{"compound": "CoHfSi (100) surface", "space_group": "No. 62", "system": "terminated by half a plane of Hf over Co", "method": "DFT-r2SCAN", "WF [eV]": 3.75}
{"compound": "AlB2-type manganese diboride (10-11) surface", "system": "terminated by B over Mn", "method": "DFT-r2SCAN", "WF [eV]": 4.80, "measured": "MnB2 (P6/mmm): work function = 4.14 eV (thermionic constant term, thermionic emission)"}